Computed values

Q: What does DFT-HSE06 give for a F interstitial (F_i) in α-stannous oxide (remark: an unsure finite-size correction; a lower state may be missing; a charge may not be stable; this method missed its lab check)?
A: The (+/-) defect level below the bottom of the conduction band is 0.04 eV.

Task: estimate the DFT-HSE06 result for oxygen vacancy (V_O) in amorphous indium zinc oxide with In:Zn = 5:1 (4-site average, local environment of the O site: 4 In) (remark: a learned potential made the glass; not checked against measurements; the RPA puts such levels lower in energy; some of its traps are shallow in r2SCAN, and may ionise in a larger cell; leaves out sites that trap nothing; at some sites another trap is over 1 eV lower).
Answer: energy separation EC − ET for the +2/0 transition, each charge state having made any downhill hop -0.96 eV

Q: What does HISS give for interstitial H in amorphous In2O3 (in cells of 150 atoms) (150-atom model no. 3) (remark: a learned potential made the glass; not checked against measurements)?
A: The depth of the (+1/-1) level below the conduction band edge with each charge state at its most stable site and only the hydride counted at -1 is -1.20 eV and the thermodynamic (+1/-1) level measured downwards from the conduction band minimum, with the site optimized separately for each charge state is -1.20 eV.

Task: estimate the HSE06 (relaxed in HSE06) result for O_i defect in amorphous In-Ga oxide, cation ratio In:Ga = 3:1 (site hosting a peroxide anion at net defect charge 0, cation–O distances 2.07 Å (Ga), 2.25 and 2.61 Å (both In) for one atom, 2.05 and 2.19 Å (both In) for the other) (remark: a learned potential made the glass; not checked against measurements, and a related check on crystals missed; one site in one model; a lower form of another sort isn't counted).
Answer: (0/-) defect level below the bottom of the conduction band 0.36 eV and (0/-) defect level above the top of the valence band 1.98 eV

Q: What does DFT-HSE06 give for O_i in a-Ga2O3 (where it rests as peroxide at charge 0, bond lengths O–Ga 1.93, 1.95 Å on one end and O–Ga 1.93 Å on the other) (remark: a learned potential made the glass; not checked against measurements, and a related check on crystals missed; the RPA puts such levels lower in energy; one site in one model; includes a lasting rearrangement of the glass)?
A: The (0/2-) defect level below the bottom of the conduction band is 1.61 eV.

Q: What does HISS give for N_O in amorphous In-Ga-Zn-O (In:Ga:Zn = 2:2:1) (in place of an O atom that had two Ga neighbors at 1.85 and 1.86 Å and one In neighbor at 2.25 Å) (remark: a learned potential made the glass; not checked against measurements, and a related check on crystals missed; one site in one model; includes a lasting rearrangement of the glass)?
A: The (+/-) defect level below the bottom of the conduction band is 1.06 eV and the (+/-) defect level above the top of the valence band is 2.32 eV.

Task: estimate the DD-RSH-CAM result for Zn on Mo's site in 2H-MoS2 (space group P63/mmc).
Answer: (-/2-) defect level below the bottom of the conduction band 0.36 eV

Q: What does DFT-HSE06 give for O vacancy in low-density a-InGaZnO4 (density 5.24 g/cm³) (averaged over 3 sites with 1 Ga and 2 Zn around the O site) (remark: a learned potential made the glass; not checked against measurements; the RPA puts such levels lower in energy)?
A: The (2+/0) defect level below the bottom of the conduction band is -0.03 eV.

Task: estimate the HISS result for F_O in amorphous In-Zn oxide (In:Zn = 1:3) (on a fourfold-coordinated O site with Zn (1.99, 2.02 Å) and In (2.13, 2.30 Å) neighbors in the defect-free host) (remark: a learned potential made the glass; not checked against measurements; one site in one model; one of its charges may have a lower form; includes a lasting rearrangement of the glass).
Answer: (+/-) defect level below the bottom of the conduction band -0.92 eV

Task: estimate the DFT-HSE06 result for F_O in amorphous In-Ga-Zn-O (In:Ga:Zn = 1:3:2) (O site originally coordinated by Ga (1.89 Å) and three Zn (1.99, 1.99 and 2.00 Å)) (remark: a learned potential made the glass; not checked against measurements; one site in one model; one of its charges may have a lower form; the ion has left its site, so it's more like an interstitial near a neutral vacancy; includes a lasting rearrangement of the glass).
Answer: (+/-) defect level below the bottom of the conduction band -0.72 eV

Task: estimate the DD-PBE0 result for Cl_O in amorphous Ga-Zn oxide (Ga:Zn = 1:5) (O site, d(O–Zn) = 1.82, 2.05, 2.12, 2.18 Å in the pristine structure) (remark: a learned potential made the glass; not checked against measurements; one site in one model; one of its charges may have a lower form; includes a lasting rearrangement of the glass).
Answer: (+/-) defect level below the bottom of the conduction band -0.26 eV

Task: estimate the DFT-r2SCAN result for interstitial O in amorphous Ga-Zn oxide (Ga:Zn = 1:2) (at a site where it rests at charge 0 as a peroxide ion, with O bonded to Zn at 1.97 Å, Zn at 2.04 Å, Zn at 2.20 Å, and O bonded to Zn at 2.01 Å, Ga at 2.20 Å, Zn at 2.50 Å) (remark: a learned potential made the glass; not checked against measurements, and a related check on crystals missed; the RPA puts such levels lower in energy; one site in one model).
Answer: (0/2-) defect level below the bottom of the conduction band 0.87 eV

Q: What does DD-PBE0 give for H_i defect in amorphous Ga-Sn oxide, cation ratio Ga:Sn = 1:1 (average over sites) (remark: a learned potential made the glass; not checked against measurements)?
A: The position of the (+1/-1) defect level below the bottom of the conduction band (hydride centres only in the -1 state) is -0.63 eV.

Task: estimate the DFT-HSE06 result for H at an interstitial site in amorphous In-Ga-Mg oxide (In:Ga:Mg = 1:1:1 at. ratio) (154-atom model no. 3) (remark: a learned potential made the glass; not checked against measurements; the RPA puts such levels lower in energy).
Answer: depth of the (+1/-1) level below the conduction band edge with each charge state at its most stable site and only the hydride counted at -1 -0.57 eV and thermodynamic (+1/-1) level measured downwards from the conduction band minimum, with the site optimized separately for each charge state -0.25 eV

Task: estimate the HSE06 (relaxed in HSE06) result for self-trapped holes (a peroxide at charge +2) in amorphous In-Ga-Zn oxide (In:Ga:Zn = 1:1:2) (site: O at the VBM (atoms within a few Å), original neighbours Zn 1.95 Å, Zn 2.02 Å, In 2.12 Å, In 2.35 Å) (remark: a learned potential made the glass; not checked against measurements, and a related check on crystals missed; one site in one model).
Answer: (2+/0) defect level below the bottom of the conduction band 1.70 eV, (+/0) defect level below the bottom of the conduction band 1.96 eV, (2+/0) defect level above the top of the valence band 0.95 eV and (+/0) defect level above the top of the valence band 0.69 eV

Task: estimate the HSE06 (relaxed in HSE06) result for O_i defect in amorphous Ga-Zn oxide, cation ratio Ga:Zn = 2:1 (at a site where it rests at charge 0 as a peroxide ion, with O bonded to Ga at 1.95 Å, Zn at 2.03 Å, Ga at 2.03 Å, and O bonded to Ga at 1.99 Å, Zn at 2.22 Å) (remark: a learned potential made the glass; not checked against measurements, and a related check on crystals missed; one site in one model; includes a lasting rearrangement of the glass; a lower form of another sort isn't counted).
Answer: (-/2-) defect level below the bottom of the conduction band 2.43 eV and (-/2-) defect level above the top of the valence band 0.81 eV